Calculated properties

## tetragonal K2Na2OI2 (space group No. 139)
DFT (r2SCAN) results
atomic volume: 31 Å3/atom

## rhombohedral PbB2GeO6 (space group No. 148), -3% biaxial strain parallel to (0001)
DFT-PBE results
atomic volume: 11 Å3/atom